Computed values

| formula | case | method | remark | result |
|---|---|---|---|---|
| Si(100)-2×1 with the dangling bond of every dimer atom saturated by one Cl | etch step (*Si)2(*SiCl)SiCl + H2O(g) → (*Si)2SiCl(OH) + *SiHCl (H2O breaking the Si-Si dimer bond), 1.18 nm² supercell | HSE06-D3(BJ)//r2SCAN+rVV10 | not checked against measurements | adsorption energy before reaction (negative if bound) -0.08 eV; reaction energy (from the separated reactants to the product) -0.15 eV |
| gas-phase protolysis Rh(acac)(cod) + N2H4 → Rh(NH2NH)(cod) + Hacac | Hacac: acetylacetone (enol), acac: acetylacetonate, cod: 1,5-cyclooctadiene | PW6B95-D3(BJ)//ωB97X-D3(BJ) | the same calculation in ωB97M-V missed its lab check on transition metals' reaction enthalpies | reaction enthalpy at 298 K 98.0 kJ/mol |
| a regular Hf-O bond near the interface of HfO2 on Si(001) | 1.7 Å into the amorphous HfO2 from interface 1, the upper (001) face of Si against HfO2, total charge 0, reaction: among the atoms of Hf-O + H2, a step that breaks Si-O and H-H and forms Si-H, O-Hf and O-H | r2SCAN | one path at one site in one model; an end point may not be fully relaxed; not checked against measurements | energy of the final state relative to the neutral site alone and H2 in the gas 1.65 eV |
| the gas-phase ion-pair formation e⁻ + HfCp(OMe)3 → Hf(OMe)3⁺ + Cp⁻ + e⁻ | - | B2GP-PLYP-D3(BJ)//ωB97X-D3(BJ) | not checked against measurements | thermochemical threshold energy at 0 K 8.35 eV |
| ring opening of adsorbed cyclo[CCCHCHCH] to adsorbed CHCHCHCC on Si-terminated NbSi2(10-12) | - | RPBE//rev-vdW-DF2 | the surface itself rearranges | activation barrier from the adsorbed reactant 1.68 eV |
| Σ5 (310)[001] symmetric tilt grain boundary in fluorite CoSi2 | - | r2SCAN | not checked against measurements; may include another fault beside the boundary; a lower structure may exist | work of separation 3.41 J/m² |
| B20 CoSi(001) / one sheet of graphene / B20 CoSi(001) junction | layers listed bottom up, coincidence at 4:15:4 surface cells, strain ≤ 1.5%, successive twists 7° then 7° between close-packed directions, zigzag direction for the 2D sheet | rev-vdW-DF2 | the same calculation in r2SCAN missed its lab check; an idealized interface; a lower structure may exist | work of adhesion (between the graphene and the upper CoSi) 0.43 J/m² |
| alpha-silicon nitride | Pb at the Si position, 6c Wyckoff site, 4 N neighbors, mean distance 1.74 Å | r2SCAN | - | Bader charge of the Pb atom (defect charge 0) 1.84 e; Bader charge of the Pb atom (defect charge -2) 1.15 e |
| Mn substituting for Al at the (101)[010] symmetric tilt grain boundary in θ-CuAl2 | 1.08 solute atoms per nm² | PBEsol + Landauer transport | the same calculation in r2SCAN missed its lab check on pure metals' clean boundaries; a lower structure of the clean boundary exists; what a magnetic solute adds depends strongly on the functional; may not be converged | specific resistance of one spin channel alone (spin up) 1.31 fΩ m²; specific resistance of one spin channel alone (spin down) 1.47 fΩ m² |
| amorphous In-Ga-Zn oxide (In:Ga:Zn = 2:3:1) | O atom (bonded to 3 Ga; 3.20 Å from the defect) at an O vacancy holding two H (charge +2; as one H on metal and a hydroxyl; the missing O was bonded to 1 In and 2 Ga; nearest metals Ga at 2.0 Å, In at 2.0 Å, Ga at 2.5 Å, Zn at 3.5 Å and Ga at 3.5 Å) | r2SCAN | such values missed their lab check; a learned potential made the glass | quadrupole coupling C_Q of ¹⁷O 5.04 MHz; field-gradient asymmetry η 0.66 |
| a-In–Ga–Zn–O with cation ratio In:Ga:Zn = 1:1:2 | O atom (bonded to 2 In, 1 Ga and 1 Zn; 3.45 Å from the defect) at an O vacancy (charge 0; the missing O was bonded to 2 In and 2 Zn; nearest metals Zn at 1.7 Å, In at 1.8 Å, In at 2.5 Å, Zn at 2.6 Å and Zn at 3.5 Å) | HSE06 on r2SCAN geometries | such values missed their lab check; a learned potential made the glass | quadrupole coupling C_Q of ¹⁷O -2.15 MHz |
| gaseous thd | name: the neutral radical of the 2,2,6,6-tetramethyl-3,5-heptanedionato ligand | PBE0-D3(BJ)//ωB97X-D3(BJ) | this method's mean absolute error is over its lab check's limit | adiabatic electron affinity 2.77 eV |
| bare Mo(110) vs. a-SiO2 (4.1 OH/nm²) | initial uptake of Mo(CO)6 after the inhibitor ethanol (100 Pa; a full layer wherever it stays), 10 Pa precursor partial pressure | transition-state theory on r2SCAN+rVV10 (no better than guessing on published processes) | this method missed its lab check on sticking probabilities; first steps on ideal surfaces, not a film's selectivity; one patch of a glass that a learned potential made; the slab has a lower form; this approach missed its lab check on selectivity; uptake on Mo(110) is rough | log10 of the uptake rate on Mo(110) over that on SiO2 (150 °C) -12.8; log10 of the uptake rate on Mo(110) over that on SiO2 (250 °C) -10.9; log10 of the uptake rate on Mo(110) over that on SiO2 (350 °C) -9.6 |
| c-boron nitride | defect pair of C at the B position and interstitial H, ground-state structure at each charge state q | HSE06 | not checked against measurements | lowest principal value of the elastic dipole (positive if it expands the crystal) (charge +1, Fermi level at the valence band top) 0.3 eV; middle principal value of the elastic dipole (positive if it expands the crystal) (charge +1, Fermi level at the valence band top) 0.3 eV; highest principal value of the elastic dipole (positive if it expands the crystal) (charge +1, Fermi level at the valence band top) 30.9 eV |
| reaction Al(C2H5)3(g) + Co(CO)3(NO)(g) → CoAl(s) + 3 C2H4(g) + 3 CO(g) + 3/2 H2(g) + NO(g) | - | ωB97M(2) with measured sublimation enthalpies and rev-vdW-DF2's formation energy of the solid | the same calculation in ωB97M-V missed its lab check | reaction enthalpy at 298 K 5.58 eV |
| free-standing HfO2(111) (cubic P-43m parent phase, thickness of 5 cation layers) | at +3% biaxial strain, bare, held to its symmetry | r2SCAN+rVV10 | not checked against measurements; keeps its phase only while its symmetry is held | mean bond length of O bound to 3 cations (at the polarization's negative face) 2.26 Å; mean Bader charge of O bound to 3 cations (at the polarization's negative face) -1.34 e; mean bond length of O bound to 4 cations (at the polarization's negative face) 2.21 Å; mean Bader charge of O bound to 4 cations (at the polarization's negative face) -1.33 e |